Simulation summary

barium monosulfide [P6₃/mmc, no. 194], (112̄0) slab, 8.7 Å thick film by WC => ionization energy 3.8 eV; vs observed: BaS (cubic, Fm-3m): ionisation energy 4.9 eV (298 K, photoelectric threshold)
ordered Hf₀.₅Zr₀.₅O₂ [Cmmm, no. 65], (100) slab, 13.8 Å thick film by HSE06@PBE => ionization energy 8.6 eV
ordered AlAs₀.₄Sb₀.₆ [I4̄m2, no. 119], (100) slab, 4.2 Å thick film by LAK => ionization energy 5.2 eV
ditantalum pentoxide [Cmmm, no. 65], (010) slab, 13.1 Å thick film by PBEsol => ionization energy 5.7 eV
indium monoarsenide, (110) film, ~11 Å thick, outermost As replaced by Sb by PBE => ionization energy 4.4 eV
gallium(III) fluoride [R3̄c, no. 167], (101̄0) slab, 5.7 Å thick film by PBE => ionization energy 9.7 eV
monoclinic gallium sesquioxide, (100) slab, 11.9 Å thick film by PBEsol => ionization energy 7.1 eV
2H-SnS2 [P-3m1], sheet, 4 layers by HSE06@PBE => ionization energy 7.2 eV; vs observed: SnS2 (P-3m1): ionisation energy 6.44 eV (single crystal, 300 K, slight surface contamination, possible band bending, XPS)
wurtzite magnesium telluride, (101̄0) slab, 8.0 Å thick film by LDA => ionization energy 6.2 eV
zinc-blende Sn₀.₅Ge₀.₅, (110) slab, 8.6 Å film with H-terminated surfaces by PBE+D3(BJ) => ionization energy 4.5 eV
B₃AlP₂As₂ [Cm, no. 8], (010) slab, 8.5 Å thick film by PBEsol => ionization energy 5.2 eV
r-boron nitride, sheet, thickness of 4 layers by r²SCAN+rVV10 (remark: doubtful) => ionization energy 5.7 eV
Bi3SbSe3Te3, sheet by revPBE (remark: doubtful) => ionization energy 5.3 eV
AlGaO₃ [R3̄, no. 148], (112̄0) slab, 9.9 Å thick film by revPBE+D3(BJ) => ionization energy 6.9 eV
bismuth orthotantalate [I4₁/amd, no. 141], (110) slab, 10.6 Å thick film by HSE06@PBE => ionization energy 8.4 eV
sinoite (disilicon dinitride oxide), (010) slab, 8.3 Å thick film by PBE => ionization energy 6.5 eV